First-principles data

Q: What does r²SCAN+rVV10 with independent particles and HSE06's gap, where absorption reaches 1 per μm give for Cs₂PdCl₄ in P4/mmm, no. 123?
A: The optical absorption edge taken at α = 1 μm⁻¹ is 4.51 eV.

Q: What does r²SCAN+rVV10 with independent particles and HSE06's gap, where absorption reaches 1 per μm give for Na2SnI4 in Cmcm (remark: by direct transitions alone, 0.06 eV above the indirect gap)?
A: The optical absorption edge taken at α = 1 μm⁻¹ is 2.07 eV.

Q: What does r²SCAN+D4 with independent particles and HSE06's gap, where absorption reaches 1 per μm give for Li₃Ge₄Cl₁₁ in C2, no. 5 (gap: HSE06, wavelength: 589, thickness: 500) (remark: by direct transitions alone, 0.07 eV above the indirect gap)?
A: The optical absorption edge taken at α = 1 μm⁻¹ is 3.28 eV.

Task: estimate the r²SCAN with independent particles and HSE06's gap, where absorption reaches 1 per μm result for Sb₄O₅ in P3m1, no. 156 (remark: by direct transitions alone, 0.20 eV above the indirect gap).
Answer: optical absorption edge taken at α = 1 μm⁻¹ 3.11 eV

Q: What does r²SCAN+rVV10 with independent particles and HSE06's gap, where absorption reaches 1 per μm give for Na₂CuAs in Cmcm, no. 63 (remark: by direct transitions alone, 0.34 eV above the indirect gap)?
A: The optical absorption edge taken at α = 1 μm⁻¹ is 1.62 eV.

Q: What does an independent-particle absorption spectrum (r²SCAN, shifted to HSE06's gap) give for zircon-type ScPO₄ (remark: by direct transitions alone, 0.31 eV above the indirect gap)?
A: The optical absorption edge taken at α = 1 μm⁻¹ is 7.01 eV.

Task: estimate the r²SCAN with independent particles and HSE06's gap, where absorption reaches 1 per μm result for perovskite SrHfS₃ in Pnma, no. 62 (remark: 0.98 eV above the gap).
Answer: optical absorption edge taken at α = 1 μm⁻¹ 2.50 eV

Q: What does r²SCAN+rVV10 with independent particles and r²SCAN+rVV10's gap, where absorption reaches 1 per μm give for Tl₂PoI₆ in Fm-3m, no. 225 (remark: by direct transitions alone, 0.42 eV above the indirect gap)?
A: The optical absorption edge taken at α = 1 μm⁻¹ is 1.97 eV.

Task: estimate the r²SCAN with independent particles and HSE06's gap, where absorption reaches 1 per μm result for alpha-NaAsF₆ (gap: HSE06, wavelength: 589, thickness: 500) (remark: by direct transitions alone, 0.48 eV above the indirect gap).
Answer: optical absorption edge taken at α = 1 μm⁻¹ 8.76 eV

Task: estimate the r²SCAN+rVV10 with independent particles and HSE06's gap, where absorption reaches 1 per μm result for Ruddlesden–Popper Cs₂SnI₄.
Answer: optical absorption edge taken at α = 1 μm⁻¹ 1.17 eV

Q: What does r²SCAN with independent particles and HSE06's gap, where absorption reaches 1 per μm give for LiMg₂TcN₄ in Pc, no. 7 (remark: by direct transitions alone, 0.11 eV above the indirect gap)?
A: The optical absorption edge taken at α = 1 μm⁻¹ is 3.26 eV.

Q: What does r²SCAN+rVV10 with independent particles and HSE06's gap, where absorption reaches 1 per μm give for LaSbN₂ in C2/c, no. 15 (remark: by direct transitions alone, 0.84 eV above the indirect gap)?
A: The optical absorption edge taken at α = 1 μm⁻¹ is 2.02 eV.

Q: What does r²SCAN+rVV10 with independent particles and HSE06's gap, where absorption reaches 1 per μm give for SrSbBr₂F₅ in P-1, no. 2 (remark: by direct transitions alone, 0.08 eV above the indirect gap)?
A: The optical absorption edge taken at α = 1 μm⁻¹ is 2.55 eV.

Task: estimate the r²SCAN+rVV10 with independent particles and HSE06's gap, where absorption reaches 1 per μm result for K₃Cu₂AuAs₂ in C2/m, no. 12.
Answer: optical absorption edge taken at α = 1 μm⁻¹ 1.76 eV

Q: What does r²SCAN+rVV10 with independent particles and r²SCAN+rVV10's gap, where absorption reaches 1 per μm give for ZnSnTe₅ in I-4, no. 82 (gap: own, wavelength: 589, thickness: 500)?
A: The optical absorption edge taken at α = 1 μm⁻¹ is 1.04 eV.

Q: What does an independent-particle absorption spectrum (r²SCAN, shifted to HSE06's gap) give for HgV₂O₆ in C2/m, no. 12 (remark: by direct transitions alone, 0.11 eV above the indirect gap)?
A: The optical absorption edge taken at α = 1 μm⁻¹ is 3.97 eV.

Task: estimate the r²SCAN+rVV10 with independent particles and HSE06's gap, where absorption reaches 1 per μm result for BaCu2S2 in Pnma.
Answer: optical absorption edge taken at α = 1 μm⁻¹ 2.19 eV

Task: estimate the r²SCAN+rVV10 with independent particles and r²SCAN+rVV10's gap, where absorption reaches 1 per μm result for RbNa₂Ag₃As₂ in R-3m, no. 166.
Answer: optical absorption edge taken at α = 1 μm⁻¹ 0.79 eV

Task: estimate the PBEsol with independent particles and HSE06's gap, where absorption reaches 1 per μm result for YAgMgS3 in P3m1 (gap: HSE06, wavelength: 589, thickness: 500) (remark: by direct transitions alone, 0.50 eV above the indirect gap).
Answer: optical absorption edge taken at α = 1 μm⁻¹ 3.17 eV

Task: estimate the r²SCAN+rVV10 with independent particles and G0W0's gap, where absorption reaches 1 per μm result for rhombohedral BaTiO₃ in R3m, no. 160 (gap: G0W0, wavelength: 589, thickness: 500) (remark: by direct transitions alone, 0.36 eV above the indirect gap).
Answer: optical absorption edge taken at α = 1 μm⁻¹ 4.44 eV

Q: What does r²SCAN+rVV10 with independent particles and r²SCAN+rVV10's gap, where absorption reaches 1 per μm give for RbGeBr₃ in R3m, no. 160?
A: The optical absorption edge taken at α = 1 μm⁻¹ is 1.07 eV.

Q: What does r²SCAN+rVV10 with independent particles and r²SCAN+rVV10's gap, where absorption reaches 1 per μm give for KMgAs in P4/nmm, no. 129 (remark: by direct transitions alone, 0.10 eV above the indirect gap)?
A: The optical absorption edge taken at α = 1 μm⁻¹ is 1.91 eV.

Task: estimate the r²SCAN+rVV10 with independent particles and HSE06's gap, where absorption reaches 1 per μm result for Sn2TeI2 in R-3m.
Answer: optical absorption edge taken at α = 1 μm⁻¹ 1.64 eV

Task: estimate the r²SCAN+rVV10 with independent particles and HSE06's gap, where absorption reaches 1 per μm result for Na₂ZnSe₂ in Ibam, no. 72.
Answer: optical absorption edge taken at α = 1 μm⁻¹ 2.98 eV